Computed values

Q: What does PBEsol on HSE06 geometries give for the (S_O–Nb_Hf) defect complex in monoclinic HfO2 [P21/c] (charge -1, spin 1, on the O site with 3 Hf at a mean 2.08 Å, about C1 symmetry, nucleus: Hf with 7 O at 2.05 to 2.26 Å, 3.31 Å from the atom with the most spin) (remark: hardly checked against measurements for such a metal; the isotropic part lacks core polarization)?
A: The A_iso(¹⁷⁷Hf) is 6.37 MHz and the ¹⁷⁷Hf anisotropic hyperfine parameter b (A∥ = a + 2b) is -0.09 MHz.